DFT results

| crystal | space group | system | method | remark | calculated lowest direct bandgap [eV] | measured |
|---|---|---|---|---|---|---|
| GeSe | - | two-dimensional (2D) nanosheet, both in-plane lattice constants changed by +3.2% | HSE06@PBE | - | 1.564 | - |
| phenacite-type Ge₃N₄ | - | - | DFT-HSE06 | - | 3.515 | - |
| beta-N₄Si₃ | - | at p = 6 GPa | GFN1-xTB (tight binding) | - | 5.390 | N4Si3 (c (cubic), Fd-3m) at ambient pressure: band gap 4.8 eV |
| CdO₃Zn₂ | P3m1, #156 | fixed MgZn₂O₃ cell | DFT (LDA) | doubtful: the gap is so narrow that the bands may be crossed or inverted | 0.048 | - |
| ordered Sn₀.₅Ge₀.₅O₂ | Cmmm, #65 | at p = 5 GPa | LDA (VWN) | - | 1.176 | - |
| In2O3 | Pbcn | +1.5% biaxial strain in the (001) plane, other dimensions held | PBE0@PBE | - | 2.925 | unstrained In2O3 (Ia-3): band gap 2.89 eV |
| AlTaO4 | P2/c | - | DFT-PBEsol | - | 3.850 | - |
| ordered Sn₁.₅Ge₀.₅SiN₄ | Pm, #6 | - | HSE06@PBE | - | 2.296 | - |